Computed values

monoclinic CsLaGeTe4 (space group P21, no. 4) by the learned potential PET-MAD, at its own relaxed structure and not DFT's => volume after relaxation with a machine learning potential 40.15 A^3/atom, MLFF-predicted E_form after MLFF relaxation -1.090 eV atom⁻¹, ML-potential decomposition energy (negative if stable, all structures relaxed with the same potential) 3 meV/atom
tetragonal Cd2InAlS4 (space group I-42m, no. 121) by the learned potential PET-MAD, at its own relaxed structure and not DFT's => volume after relaxation with a machine learning potential 24.25 A^3/atom, MLFF-predicted E_form after MLFF relaxation -0.805 eV atom⁻¹, ML-potential decomposition energy (negative if stable, all structures relaxed with the same potential) 92 meV/atom
rhombohedral Th2NPo (space group R-3m, no. 166) by the learned potential PET-MAD, at its own relaxed structure and not DFT's => volume after relaxation with a machine learning potential 24.58 A^3/atom, MLFF-predicted E_form after MLFF relaxation -1.233 eV atom⁻¹
tetragonal CaReH6 (space group P-4m2, no. 115) by the learned potential PET-MAD, at its own relaxed structure and not DFT's => volume after relaxation with a machine learning potential 8.10 A^3/atom, MLFF-predicted E_form after MLFF relaxation -0.134 eV atom⁻¹, ML-potential decomposition energy (negative if stable, all structures relaxed with the same potential) 187 meV/atom
KTiSb2 (space group P-6m2) by the learned potential PET-MAD, at its own relaxed structure and not DFT's => volume after relaxation with a machine learning potential 27.79 A^3/atom, MLFF-predicted E_form after MLFF relaxation -0.493 eV atom⁻¹, ML-potential decomposition energy (negative if stable, all structures relaxed with the same potential) 87 meV/atom
hexagonal BaPd2Pb3 (space group P6/mmm, no. 191) by the learned potential PET-MAD, at its own relaxed structure and not DFT's => volume after relaxation with a machine learning potential 26.73 A^3/atom, MLFF-predicted E_form after MLFF relaxation -0.437 eV atom⁻¹, ML-potential decomposition energy (negative if stable, all structures relaxed with the same potential) 99 meV/atom
monoclinic Rb3BN2 (space group P2/m, no. 10) by the learned potential PET-MAD, at its own relaxed structure and not DFT's => volume after relaxation with a machine learning potential 21.98 A^3/atom, MLFF-predicted E_form after MLFF relaxation -0.495 eV atom⁻¹, ML-potential decomposition energy (negative if stable, all structures relaxed with the same potential) 29 meV/atom
orthorhombic TaWH2 (space group Pmna, no. 53) by the learned potential PET-MAD, at its own relaxed structure and not DFT's => volume after relaxation with a machine learning potential 9.61 A^3/atom, MLFF-predicted E_form after MLFF relaxation 0.055 eV atom⁻¹, ML-potential decomposition energy (negative if stable, all structures relaxed with the same potential) 173 meV/atom
orthorhombic Ge5Te3I4 (space group Imm2, no. 44) by the learned potential PET-MAD, at its own relaxed structure and not DFT's => volume after relaxation with a machine learning potential 32.44 A^3/atom, MLFF-predicted E_form after MLFF relaxation -0.136 eV atom⁻¹, ML-potential decomposition energy (negative if stable, all structures relaxed with the same potential) 51 meV/atom
orthorhombic Li7BaPd (space group Amm2, no. 38) by the learned potential PET-MAD, at its own relaxed structure and not DFT's => volume after relaxation with a machine learning potential 23.26 A^3/atom, MLFF-predicted E_form after MLFF relaxation -0.064 eV atom⁻¹, ML-potential decomposition energy (negative if stable, all structures relaxed with the same potential) 79 meV/atom
NaCu2Zn2As3 (space group R-3m) by the learned potential PET-MAD, at its own relaxed structure and not DFT's => volume after relaxation with a machine learning potential 18.56 A^3/atom, MLFF-predicted E_form after MLFF relaxation -0.167 eV atom⁻¹, ML-potential decomposition energy (negative if stable, all structures relaxed with the same potential) 122 meV/atom
cubic SrPtBi (space group F-43m, no. 216) by the learned potential PET-MAD, at its own relaxed structure and not DFT's => volume after relaxation with a machine learning potential 28.95 A^3/atom, MLFF-predicted E_form after MLFF relaxation -0.739 eV atom⁻¹, ML-potential decomposition energy (negative if stable, all structures relaxed with the same potential) 118 meV/atom
cubic PtAlSi (space group F-43m, no. 216) by the learned potential PET-MAD, at its own relaxed structure and not DFT's => volume after relaxation with a machine learning potential 16.39 A^3/atom, MLFF-predicted E_form after MLFF relaxation -0.803 eV atom⁻¹, ML-potential decomposition energy (negative if stable, all structures relaxed with the same potential) -45 meV/atom
tetragonal KPt2Al2 (space group I4/mmm, no. 139) by the learned potential PET-MAD, at its own relaxed structure and not DFT's => volume after relaxation with a machine learning potential 20.11 A^3/atom, MLFF-predicted E_form after MLFF relaxation -0.691 eV atom⁻¹, ML-potential decomposition energy (negative if stable, all structures relaxed with the same potential) 193 meV/atom
rhombohedral Sc2Hf2Ti2C (space group R-3m, no. 166) by the learned potential PET-MAD, at its own relaxed structure and not DFT's => volume after relaxation with a machine learning potential 18.81 A^3/atom, MLFF-predicted E_form after MLFF relaxation -0.301 eV atom⁻¹, ML-potential decomposition energy (negative if stable, all structures relaxed with the same potential) 35 meV/atom
Cs3VPt4 (space group I-43m) by the learned potential PET-OMATPES, at its own relaxed structure and not DFT's => volume after relaxation with a machine learning potential 37.15 A^3/atom, MLFF-predicted E_form after MLFF relaxation 0.228 eV atom⁻¹, ML-potential decomposition energy (negative if stable, all structures relaxed with the same potential) 560 meV/atom